r2SCAN+rVV10 run on trigonal MnBi2 [#164] finished: mean atomic volume = 26.6 A^3/atom
r2SCAN run on monoclinic La2AlWN5 [#12] finished: mean atomic volume = 16.4 A^3/atom
r2SCAN run on monoclinic Ti2Mo2C3 [#12] finished: mean atomic volume = 11.3 A^3/atom
r2SCAN+rVV10 run on NbCo3P2 [Pm] finished: mean atomic volume = 11.6 A^3/atom
r2SCAN+rVV10 run on orthorhombic Sn2MoO4 [#55] finished: mean atomic volume = 15.1 A^3/atom
r2SCAN run on tetragonal Pb2RuO4 [#135] finished: mean atomic volume = 16.6 A^3/atom
r2SCAN run on hexagonal VMn6C3 [#186] finished: mean atomic volume = 10.0 A^3/atom
r2SCAN run on orthorhombic Cd2BeO3 [#26] finished: mean atomic volume = 11.1 A^3/atom
r2SCAN run on triclinic La2AlO4 [#2] finished: mean atomic volume = 16.4 A^3/atom
r2SCAN+rVV10 run on trigonal TaVSbTe6 [#147] finished: mean atomic volume = 29.4 A^3/atom
r2SCAN+rVV10 run on trigonal LaAg3Sb2 [#164] finished: mean atomic volume = 23.5 A^3/atom
r2SCAN run on Fr2Te [Fm-3m] finished: mean atomic volume = 63.1 A^3/atom
r2SCAN+rVV10 run on Au2VSb [Pmmn] finished: mean atomic volume = 18.8 A^3/atom
r2SCAN run on Ta3AgSi [P21/m] finished: mean atomic volume = 16.9 A^3/atom
r2SCAN run on Fe2Ni2Ir [P4/nmm] finished: mean atomic volume = 12.1 A^3/atom
r2SCAN run on trigonal Sn5Ge4 [#147] finished: mean atomic volume = 29.5 A^3/atom